First-principles data

With ωB97X-D3(BJ), we obtain for gaseous RuOF3 (name: trifluorooxoruthenium) a widest angle at ruthenium between Ru–F and Ru–O bonds of 122 deg.